Computed values

With DFT-r2SCAN, we obtain for Y5Cu4Al (space group P4/mmm) a volume of 21.3 Å³ per atom.

With DFT-PBEsol, we obtain for Hg4SSeTe2 (space group C2) a volume of 30.7 Å³ per atom.

Calculations on FrCsPtH2 (space group P4/nmm) with DFT-r2SCAN yield a volume of 27.1 Å³ per atom.

Calculations on Ag2BiPO6 (space group C2/m) with PET-MAD-S 1.6 (machine-learned potential) yield a volume of 13.9 Å³ per atom.

Calculations on Ca5P8 (space group C2/m) with SevenNet-0 (machine-learned potential) yield a volume of 22.6 Å³ per atom.

Calculations on C3H12InN (space group R3m) with rev-vdW-DF2 yield a volume of 10.6 Å³ per atom.

With DFT-r2SCAN, we obtain for MgScAlTe4 (space group I-4) (-1% [110] uniaxial strain) a volume of 34.7 Å³ per atom.

With DFT-PBEsol, we obtain for Ta5WCo4 (space group P4/mmm) a volume of 14.4 Å³ per atom.

Calculations on MnGe4Se5 (space group I4) with HISS (remark: not the ground state) yield a volume of 23.0 Å³ per atom.

With BEEF-vdW, we obtain for KClF6 (space group R-3m) a volume of 16.3 Å³ per atom.

Calculations on CaAg6Pb2 (space group P4/mmm) with DFT (LDA) yield a volume of 20.7 Å³ per atom.

With EAM (force field), we obtain for TiTaAl (space group P63/mmc) a volume of 18.2 Å³ per atom.

Calculations on ordered Hf0.75Ti0.25Fe2 (space group R3m) (+1.5% (10-10) biaxial strain) with DFT-PBEsol (remark: doubtful) yield a volume of 13.5 Å³ per atom.

With DFT-PBEsol, we obtain for KNaCu2S2 (space group Cm) (remark: doubtful: it relaxed to a cell whose proportions differ from the given one's by over 8%) a volume of 19.4 Å³ per atom.

With r²SCAN+rVV10, we obtain for NaLi3PtO4 (space group P1) (Cm order with 54% unlike pairs) a volume of 10.6 Å³ per atom.

Calculations on Lu2Pd3ZnSi4 (space group P-4m2) with HISS yield a volume of 16.5 Å³ per atom.